Simulation summary

According to r²SCAN, Sn substituting for Zr (site 1 of 2) in HfNbZr2Ti2N6 (Pm) (1 in 4) has a density of states within about 0.4 eV of the Fermi energy of 0.386 states/eV per atom.
At the PBE+D3(BJ) level, a Ga2BAs3(11-20) slab (P3m1) (3.9 Å thick) shows a CBM depth below vacuum of 3.8 eV.
At the LDA level, molybdenum diphosphide (MoP2) (C2/m) shows a density of states within about 0.2 eV of the Fermi energy of 0.228 states/eV per atom.
According to optB88-vdW, platinum ditelluride (PtTe2) (C2/m) has a density of states within about 0.4 eV of the Fermi energy of 0.366 states/eV per atom.
At the LDA level, a rock salt yttrium(II) oxide(001) slab (14.5 Å thick) shows a density of states within about 0.2 eV of the Fermi energy of 0.379 states/eV per atom.
At the PBE level, K2MgH2F2 (I4/mmm) shows an electron band mass of 0.70 mₑ.
According to PBE0, a neutral vacant O site (next to 6 Mg) in Mg3Zn2O5 (R-3m) (40-site supercell) has a calculated gap between the highest occupied and lowest unoccupied levels of 1.989 eV.
At the LDA level, the (11-20) surface of GaAlP2 (P3m1) (5.7 Å film) shows a surface energy per unit area of 1.0 J m⁻².
According to rVV10, a two-dimensional crystal of GeGaSbTe4 (R3m) (1 monolayer) (remark: doubtful) has a density of states within about 0.2 eV of the Fermi energy of 0.669 states/eV per atom.
According to PBEsol, the (100) surface of Ag2Se (P212121) (6.7 Å film) has an avg. NN distance rNN of 2.606 angstrom, a z_max − z_min of the slab's atomic positions of 5.305 angstrom and a shortest interatomic distance of 2.504 angstrom.
At the PET-OMAD-S (machine-learned potential) level, TaNbO5 (P21/m) shows a volume per atom of 14 Å3/atom.
At the PBE+D3 level, the (110) face of silicon(IV) selenide (SiSe2) (I-42d) (8.0 Å thick) (remark: doubtful: it includes the strain energy of another functional's geometry) shows a surface energy per unit area of 0.6 J m⁻².
According to r2SCAN+D3(BJ)-ATM, a HfPtSi(001) slab (Pnma) (7.5 Å thick) (remark: doubtful) has a work function φ of 4.1 eV.
At the PBE level, a CdZnSeTe(11-20) slab (R3m) (4.4 Å thick) shows a surface energy per unit area of 0.2 J m⁻².
According to LAK, a neutral Si vacancy (next to 3 Mo, 5 Si and 2 W) in W2MoSi6 (Fmmm) (27-atom cell, from the pure elements) (remark: doubtful: it includes the strain energy of another functional's geometry) has a ΔEf of 2.7 eV.
According to PBE, a HfTi2N3(110) slab (I4/mmm) (6.5 Å thick) has a density of states within about 0.2 eV of the Fermi energy of 0.355 states/eV per atom.